Computed values

PBE0-D3(BJ)/SMD//B3LYP-D4 with 12 explicit outer waters predicts that the aqueous half-reaction [NiF3(H2O)3] + e⁻ ⇌ [NiF3(H2O)3]⁻ (remark: the method's mean absolute error on like measurements is 0.19 V) has an E° vs SHE of 2.62 V.

ωB97M-V/SMD//B3LYP-D4 with no outer waters and a literature proton hydration energy predicts that the aqueous half-reaction [MoOF4(HF)] + e⁻ ⇌ [MoF5(OH)]⁻ (remark: this method missed its lab check; the method's mean absolute error on like measurements is 0.49 V) has an E° vs SHE of 1.05 V.

PBE0-D3(BJ)/SMD//B3LYP-D4 with 12 explicit outer waters predicts that the aqueous half-reaction [Co(C5H7O2)(H2O)4]²⁺ + e⁻ ⇌ [Co(C5H7O2)(H2O)4]⁺ (ligand, in any protonation state: acetylacetonate) (remark: the method's mean absolute error on like measurements is 0.19 V; a ligand is largely a radical, so the oxidation state is only formal) has an E° vs SHE of 1.49 V.

PBE0-D3(BJ)/SMD//B3LYP-D4 with no outer waters gives the aqueous half-reaction [VO2Cl(OH)]⁻ + H2O + H⁺ + e⁻ ⇌ [VOCl(OH)2(H2O)]⁻ (remark: the same calculation in ωB97M-V/SMD missed its lab check; the method's mean absolute error on like measurements is 0.38 V) an E° vs SHE of 0.38 V.

LC-ωPBE-D3(BJ)/SMD//B3LYP-D4 with no outer waters gives the aqueous half-reaction [Pd(OH)5(H2O)]⁻ + 2 H⁺ + 2 e⁻ ⇌ [Pd(OH)3(H2O)]⁻ + 2 H2O (remark: the same calculation in ωB97M-V/SMD missed its lab check; the method's mean absolute error on like measurements is 0.44 V) an E° vs SHE of 1.59 V.

r²SCAN-D4/SMD//B3LYP-D4 with no outer waters and a literature proton hydration energy gives the aqueous half-reaction [Cu(NO3)2(H2O)4] + e⁻ ⇌ [Cu(NO3)2(H2O)2]⁻ + 2 H2O (ligand, in any protonation state: nitrate) (remark: the same calculation in ωB97M-V/SMD missed its lab check; the method's mean absolute error on like measurements is 0.26 V) an E° vs SHE of 0.19 V.

ωB97M-V/SMD//B3LYP-D4 with 12 explicit outer waters gives the aqueous half-reaction [RuF(OH)3(H2O)2] + e⁻ ⇌ [RuF(OH)3(H2O)2]⁻ (remark: the method's mean absolute error on like measurements is 0.19 V) an E° vs SHE of 0.49 V.

ωB97M-V/SMD//B3LYP-D4 with 12 explicit outer waters predicts that the aqueous half-reaction [RuF(OH)(H2O)4]²⁺ + e⁻ ⇌ [RuF(OH)(H2O)4]⁺ (remark: the method's mean absolute error on like measurements is 0.19 V) has an E° vs SHE of 1.22 V.